DFT results

amorphous In-Ga-Zn-O (In:Ga:Zn = 1:2:1), H atom (neighbours Ga at 1.56 Å (which has 3 O); nearest O at 2.59 and 2.62 Å) at interstitial H (charge -1; as H on metal; nearest metals Ga at 1.6 Å, Zn at 2.6 Å, Ga at 2.8 Å, Zn at 2.9 Å and In at 3.0 Å) | HSE06 on r2SCAN geometries (remark: such values missed their lab check, which had only other elements; a learned potential made the glass; usually not the lowest form at this charge; includes a lasting rearrangement of the glass) | NQCC C_Q for ²H: 0.079 MHz | quadrupolar asymmetry: 0.05
amorphous form of In$_2$O$_3$, H atom (of a hydroxyl; nearest O at 0.985 and 1.78 Å; its O has In at 2.22 Å (which has 6 O), In at 2.25 Å (6 O), In at 2.27 Å (6 O)) at interstitial H (charge +1; as a hydroxyl; nearest metals In at 2.4 Å, In at 2.7 Å, In at 2.8 Å, In at 2.9 Å and In at 3.7 Å) | LAK on r2SCAN geometries (remark: such values missed their lab check, which had only other elements; a learned potential made the glass) | NQCC C_Q for ²H: 0.235 MHz | quadrupolar asymmetry: 0.01
amorphous In-Ga-Zn-O (In:Ga:Zn = 1:3:6), H atom (neighbours Zn at 1.62 Å (which has 3 O), Zn at 1.69 Å (3 O); nearest O at 2.41 and 2.56 Å) at an O vacancy with one H 2.9 Å away (charge -1; as H on metal; the missing O was bonded to 1 Ga and 2 Zn; the metals nearest to the vacant site are Ga at 1.5 Å, Zn at 1.7 Å, Zn at 1.8 Å, Zn at 2.7 Å and Ga at 3.3 Å) | HSE06 on r2SCAN geometries (remark: such values missed their lab check, which had only other elements; a learned potential made the glass; metals trap two of the electrons, and in HSE06 such forms are almost never as stable as charge +1) | NQCC C_Q for ²H: 0.078 MHz | quadrupolar asymmetry: 0.29
amorphous In-Ga oxide (In:Ga = 2:1), H atom (of a hydroxyl; nearest O at 0.994 and 1.74 Å; its O has Ga at 1.92 Å (which has 4 O), Ga at 2.17 Å (5 O), In at 2.37 Å (6 O)) at interstitial H (charge +1; as a hydroxyl; nearest metals Ga at 2.2 Å, Ga at 2.5 Å, In at 2.7 Å, In at 2.8 Å and Ga at 2.8 Å) | HSE06 on r2SCAN geometries (remark: such values missed their lab check, which had only other elements; a learned potential made the glass) | NQCC C_Q for ²H: 0.210 MHz | quadrupolar asymmetry: 0.10
amorphous oxide of Ga and Zn in the atomic ratio 2:1, H atom (neighbours Ga at 1.56 Å (which has 3 O), Zn at 2.24 Å (3 O); nearest O at 2.64 and 2.70 Å) at an O vacancy holding one H (charge +1; as H on metal; the missing O was bonded to 2 Ga and 1 Zn; nearest metals Ga at 1.8 Å, Zn at 2.1 Å, Ga at 2.7 Å, Ga at 3.6 Å and Ga at 3.6 Å) | LAK on r2SCAN geometries (remark: such values missed their lab check, which had only other elements; a learned potential made the glass) | NQCC C_Q for ²H: 0.077 MHz | quadrupolar asymmetry: 0.15
amorphous In-Ga-Zn oxide (In:Ga:Zn = 3:2:1), H atom (neighbours Ga at 1.67 Å (which has 3 O), Ga at 1.68 Å (3 O); nearest O at 2.62 and 2.64 Å) at an O vacancy holding one H (charge -1; as H on metal; the missing O was bonded to 2 In and 2 Ga; nearest metals Ga at 1.7 Å, Ga at 1.9 Å, In at 2.9 Å, In at 3.4 Å and In at 3.4 Å) | DFT (r2SCAN) (remark: such values missed their lab check, which had only other elements; a learned potential made the glass; it may ionize in a larger cell; metals trap two of the electrons, and in HSE06 such forms are almost never as stable as charge +1; includes a lasting rearrangement of the glass) | NQCC C_Q for ²H: 0.068 MHz | quadrupolar asymmetry: 0.54
amorphous In-Ga-Zn oxide (In:Ga:Zn = 5:1:3), H atom (neighbours Zn at 1.67 Å (which has 4 O), In at 2.11 Å (5 O); nearest O at 2.63 and 2.79 Å) at an O vacancy holding one H (charge -1; as H on metal; the missing O was bonded to 2 In, 1 Ga and 1 Zn; nearest metals Ga at 1.8 Å, In at 2.1 Å, In at 2.2 Å, Zn at 2.2 Å and In at 3.5 Å) | DFT (r2SCAN) (remark: such values missed their lab check, which had only other elements; a learned potential made the glass; it may ionize in a larger cell; metals trap two of the electrons, and in HSE06 such forms are almost never as stable as charge +1) | NQCC C_Q for ²H: 0.061 MHz | quadrupolar asymmetry: 0.07
amorphous oxide of In and Ga in the atomic ratio 1:2, H atom (of a hydroxyl; nearest O at 1.089 and 1.37 Å; its O has Ga at 1.87 Å (which has 4 O), Ga at 1.88 Å (4 O)) at interstitial H (charge -1; as a hydroxyl; nearest metals Ga at 2.4 Å, Ga at 2.4 Å, Ga at 2.5 Å, Ga at 2.7 Å and In at 2.9 Å) | LAK on r2SCAN geometries (remark: such values missed their lab check, which had only other elements; a learned potential made the glass; metals trap two of the electrons, and in HSE06 such forms are almost never as stable as charge +1; includes a lasting rearrangement of the glass) | NQCC C_Q for ²H: 0.054 MHz | quadrupolar asymmetry: 0.38
amorphous oxide of In and Zn in the atomic ratio 1:5, H atom (neighbours Zn at 1.80 Å (which has 3 O), Zn at 1.81 Å (3 O), Zn at 1.89 Å (3 O); nearest O at 2.76 and 2.81 Å) at an O vacancy holding two H (charge +2; as one H on metal and a hydroxyl; the missing O was bonded to 4 Zn; nearest metals Zn at 1.7 Å, Zn at 2.0 Å, Zn at 2.2 Å, Zn at 2.6 Å and In at 3.1 Å) | DFT (r2SCAN) (remark: such values missed their lab check, which had only other elements; a learned potential made the glass; includes a lasting rearrangement of the glass) | NQCC C_Q for ²H: -0.031 MHz | quadrupolar asymmetry: 0.31
amorphous form of Ga$_2$O$_3$, H atom (neighbours Ga at 1.63 Å (which has 3 O), Ga at 1.83 Å (4 O); nearest O at 2.41 and 2.46 Å) at interstitial H (charge -1; as H on metal; nearest metals Ga at 1.6 Å, Ga at 1.8 Å, Ga at 3.3 Å, Ga at 3.3 Å and Ga at 3.4 Å) | LAK on r2SCAN geometries (remark: such values missed their lab check, which had only other elements; a learned potential made the glass; usually not the lowest form at this charge) | NQCC C_Q for ²H: 0.083 MHz | quadrupolar asymmetry: 0.20
amorphous In-Ga-Zn oxide (In:Ga:Zn = 4:1:1), H atom (neighbours Zn at 1.73 Å (which has 4 O), Ga at 1.74 Å (4 O); nearest O at 2.52 and 2.57 Å) at an O vacancy with one H 3.6 Å away (charge -1; as H on metal; the missing O was bonded to 2 In, 1 Ga and 1 Zn; the metals nearest to the vacant site are Zn at 1.8 Å, In at 1.8 Å, Zn at 2.5 Å, In at 2.7 Å and In at 3.5 Å) | LAK on r2SCAN geometries (remark: such values missed their lab check, which had only other elements; a learned potential made the glass; it may ionize in a larger cell; metals trap two of the electrons, and in HSE06 such forms are almost never as stable as charge +1) | NQCC C_Q for ²H: 0.053 MHz | quadrupolar asymmetry: 0.33
amorphous Ga-Zn oxide (Ga:Zn = 1:5), H atom (neighbours Zn at 1.61 Å (which has 3 O), Zn at 1.64 Å (3 O); nearest O at 2.53 and 2.78 Å) at an O vacancy holding two H (charge 0; as two H on metals; the missing O was bonded to 4 Zn; nearest metals Zn at 1.6 Å, Zn at 2.1 Å, Zn at 2.1 Å, Zn at 2.7 Å and Zn at 3.5 Å) | LAK on r2SCAN geometries (remark: such values missed their lab check, which had only other elements; a learned potential made the glass; includes a lasting rearrangement of the glass) | NQCC C_Q for ²H: 0.089 MHz | quadrupolar asymmetry: 0.24
amorphous oxide of Ga and Zn in the atomic ratio 1:2, H atom (neighbours Ga at 1.68 Å (which has 3 O), Zn at 1.73 Å (3 O); nearest O at 2.62 and 2.77 Å) at an O vacancy with one H 4.0 Å away (charge -1; as H on metal; the missing O was bonded to 1 Ga and 2 Zn; the metals nearest to the vacant site are Zn at 1.4 Å, Zn at 1.7 Å, Ga at 2.1 Å, Ga at 3.1 Å and Zn at 3.2 Å) | DFT (r2SCAN) (remark: such values missed their lab check, which had only other elements; a learned potential made the glass; metals trap two of the electrons, and in HSE06 such forms are almost never as stable as charge +1) | NQCC C_Q for ²H: 0.073 MHz | quadrupolar asymmetry: 0.24
amorphous oxide of In and Ga in the atomic ratio 1:5, H atom (neighbours Ga at 1.80 Å (which has 4 O), Ga at 1.81 Å (4 O); nearest O at 2.51 and 2.54 Å; H at 2.26 Å) at an O vacancy holding two H (charge +2; as one H on metal and a hydroxyl; the missing O was bonded to 1 In and 2 Ga; nearest metals Ga at 1.8 Å, Ga at 1.9 Å, In at 2.3 Å, Ga at 3.1 Å and Ga at 3.3 Å) | DFT (r2SCAN) (remark: such values missed their lab check, which had only other elements; a learned potential made the glass) | NQCC C_Q for ²H: 0.062 MHz | quadrupolar asymmetry: 0.06
amorphous Ga-Zn oxide (Ga:Zn = 5:1), H atom (neighbours Ga at 1.66 Å (which has 4 O), Ga at 1.87 Å (4 O); nearest O at 2.24 and 2.35 Å) at interstitial H (charge -1; as H on metal; nearest metals Ga at 1.7 Å, Ga at 1.9 Å, Ga at 2.7 Å, Ga at 3.3 Å and Ga at 3.4 Å) | LAK on r2SCAN geometries (remark: such values missed their lab check, which had only other elements; a learned potential made the glass; usually not the lowest form at this charge) | NQCC C_Q for ²H: 0.051 MHz | quadrupolar asymmetry: 0.62
amorphous oxide of In and Zn in the atomic ratio 5:1, H atom (neighbours In at 1.77 Å (which has 4 O), In at 1.97 Å (5 O); nearest O at 2.61 and 2.70 Å) at an O vacancy holding one H (charge -1; as H on metal; the missing O was bonded to 3 In; nearest metals In at 1.9 Å, In at 2.0 Å, In at 3.4 Å, In at 3.5 Å and Zn at 3.5 Å) | LAK on r2SCAN geometries (remark: such values missed their lab check, which had only other elements; a learned potential made the glass; it may ionize in a larger cell; metals trap two of the electrons, and in HSE06 such forms are almost never as stable as charge +1) | NQCC C_Q for ²H: 0.080 MHz | quadrupolar asymmetry: 0.12
amorphous In-Ga-Zn-O (In:Ga:Zn = 3:1:2), H atom (neighbours Ga at 1.60 Å (which has 3 O), In at 2.22 Å (4 O), In at 2.39 Å (5 O); nearest O at 2.49 and 2.71 Å) at an O vacancy holding one H (charge -1; as H on metal; the missing O was bonded to 3 In and 1 Ga; nearest metals In at 2.0 Å, Ga at 2.1 Å, In at 2.2 Å, In at 2.2 Å and Zn at 3.3 Å) | DFT (r2SCAN) (remark: such values missed their lab check, which had only other elements; a learned potential made the glass; it may ionize in a larger cell; metals trap two of the electrons, and in HSE06 such forms are almost never as stable as charge +1) | NQCC C_Q for ²H: 0.068 MHz | quadrupolar asymmetry: 0.32
amorphous oxide of Ga and Zn in the atomic ratio 1:1, H atom (neighbours Ga at 1.66 Å (which has 3 O), Zn at 1.71 Å (2 O); nearest O at 2.83 and 2.92 Å) at an O vacancy holding one H (charge +1; as H on metal; the missing O was bonded to 2 Ga and 1 Zn; nearest metals Ga at 1.8 Å, Zn at 2.0 Å, Ga at 2.8 Å, Ga at 3.5 Å and Ga at 3.6 Å) | LAK on r2SCAN geometries (remark: such values missed their lab check, which had only other elements; a learned potential made the glass) | NQCC C_Q for ²H: 0.086 MHz | quadrupolar asymmetry: 0.17
amorphous form of InGaZnO$_4$, H atom (neighbours Zn at 1.61 Å (which has 3 O), Ga at 1.90 Å (5 O); nearest O at 2.55 and 2.55 Å) at an O vacancy with one H 2.2 Å away (charge -1; as H on metal; the missing O was bonded to 1 In, 1 Ga and 1 Zn; the metals nearest to the vacant site are In at 1.6 Å, Ga at 1.7 Å, Zn at 2.5 Å, Zn at 2.7 Å and Ga at 3.7 Å) | LAK on r2SCAN geometries (remark: such values missed their lab check, which had only other elements; a learned potential made the glass; metals trap two of the electrons, and in HSE06 such forms are almost never as stable as charge +1) | NQCC C_Q for ²H: 0.063 MHz | quadrupolar asymmetry: 0.32
amorphous In-Ga-Zn-O (In:Ga:Zn = 10:1:1), H atom (neighbours In at 1.74 Å (which has 4 O), In at 1.96 Å (6 O); nearest O at 2.51 and 2.53 Å) at interstitial H (charge -1; as H on metal; nearest metals In at 1.7 Å, In at 2.0 Å, In at 3.1 Å, In at 3.5 Å and Ga at 3.7 Å) | DFT (r2SCAN) (remark: such values missed their lab check, which had only other elements; a learned potential made the glass; usually not the lowest form at this charge) | NQCC C_Q for ²H: 0.085 MHz | quadrupolar asymmetry: 0.11
amorphous In-Ga-Zn-O (In:Ga:Zn = 1:4:1), H atom (neighbours Ga at 1.57 Å (which has 3 O); nearest O at 2.63 and 2.69 Å) at an O vacancy holding two H (charge +2; as one H on metal and a hydroxyl; the missing O was bonded to 2 Ga and 1 Zn; nearest metals Ga at 1.9 Å, Ga at 2.2 Å, Zn at 2.6 Å, Ga at 3.0 Å and Ga at 3.6 Å) | LAK on r2SCAN geometries (remark: such values missed their lab check, which had only other elements; a learned potential made the glass) | NQCC C_Q for ²H: 0.077 MHz | quadrupolar asymmetry: 0.16
amorphous oxide of In and Ga in the atomic ratio 1:1, H atom (neighbours In at 1.75 Å (which has 4 O), In at 1.93 Å (5 O); nearest O at 2.33 and 2.71 Å) at an O vacancy with one H 3.4 Å away (charge -1; as H on metal; the missing O was bonded to 3 In and 1 Ga; the metals nearest to the vacant site are In at 1.5 Å, In at 2.0 Å, Ga at 2.2 Å, In at 3.3 Å and Ga at 3.6 Å) | LAK on r2SCAN geometries (remark: such values missed their lab check, which had only other elements; a learned potential made the glass; metals trap two of the electrons, and in HSE06 such forms are almost never as stable as charge +1) | NQCC C_Q for ²H: 0.088 MHz | quadrupolar asymmetry: 0.08
amorphous oxide of In and Zn in the atomic ratio 1:2, H atom (neighbours In at 1.80 Å (which has 4 O); nearest O at 2.71 and 2.73 Å) at an O vacancy holding two H (charge 0; as two H on metals; the missing O was bonded to 1 In and 3 Zn; nearest metals Zn at 1.9 Å, Zn at 2.0 Å, In at 2.1 Å, Zn at 2.7 Å and Zn at 2.9 Å) | HSE06 on r2SCAN geometries (remark: such values missed their lab check, which had only other elements; a learned potential made the glass) | NQCC C_Q for ²H: 0.052 MHz | quadrupolar asymmetry: 0.04